Calculated properties

ordered In₀.₅Ga₀.₅As (space group #25), sulfur atom occupying an arsenic lattice site (next to 3 Ga and 1 In), 1 in 12 by HSE => calculated highest occupied to lowest unoccupied eigenvalue gap 0.000 eV
LiFePO₄ (space group #63), neutral oxygen vacancy (3-fold site), 28-atom cell by r²SCAN => total magnetization of the cell 16 μB, largest local spin magnetic moment μ_spin 3.567 μB
zirconium sulfide Zr₂S₃ (space group #163), titanium atom occupying a zirconium lattice site (site 2 of 3), 1 in 16 by r2SCAN+SOC (remark: doubtful: it includes the strain energy of another functional's geometry) => energy of substitution 0.42 eV
Ga₄Al₃In₃P₄Sb₆ (space group #8) by PET-OMat-S (machine-learned potential) => polycrystalline P-wave velocity 4.321 km s⁻¹, shear sound speed (polycrystalline) 2.411 km s⁻¹, Debye temperature derived from elastic moduli 263.7 K
Bi₂Ge₃O₉ (space group #176), silver atom occupying a bismuth lattice site, 1 in 4 by HSE => energy of substitution 5.93 eV
La2PdCuGe2 (space group P-6m2), neutral Pd interstitial, 24-atom cell by HSE12 => N(E) within ~0.4 eV of E_F 0.333 states/eV per atom
indium gallium aluminum arsenide InGa₃Al₂As₆ (space group #1), silicon atom occupying an arsenic lattice site (site 6 of 6), 1 in 12 by DFT-LDA (remark: doubtful: it includes the strain energy of another functional's geometry) => energy of substitution 1.81 eV
CuSbTe (space group #62) by r²SCAN => calculated VBM–CBM gap 0.00 eV